With HISS, we obtain for a Si dangling bond (backed by three Si, a centre of the Pb family) with B in place of the Si near the interface of Si0.75Ge0.25(110)/SiO2 interface with Si0.75Ge0.25 pseudomorphically strained to Si (located in Si0.75Ge0.25, interface 2 at a distance of 0.8 Å) (remark: one site in one model; shallow levels aren't counted) a stable charge with the Fermi level at the VBM of Si0.75Ge0.25 of 0.00 e and a stable charge with the Fermi level at the CBM of Si0.75Ge0.25 of -1 e.